Simulation summary

HSE06 on r²SCAN geometries run on amorphous InGaZnO4 of low density (4.75 g/cm³), Ga atom (bonded to 4 O at 1.81 to 1.92 Å), defect-free, quenched sample 8 (remark: such values missed their lab check; a learned potential made the glass) finished: NQCC C_Q for Ga-71 = -17.5 MHz